Compound, Space group, Theory, Result
ScCu2InO4, "C2/m, No. 12", GGA-PBEsol, volume 13.2 Å³ per atom
Ag5In, "Pmm2, No. 25", GGA-PBE, density of states within about 0.4 eV of the Fermi level 0.283 states/eV per atom
Na2Bi2Fe2O7, "P-3m1, No. 164", PBE+U, volume 19.0 Å³ per atom
In2Sn, "Fm-3m, No. 225", optB86b-vdW, lowest optical phonon at the zone centre (negative if imaginary) 88.72 cm⁻¹